We ran r²SCAN on SnCs [No. 218] and found that its nearest neighbours (Sn–Sn) is 2.94 Å and its nearest neighbours (Cs–Sn) is 3.89 Å.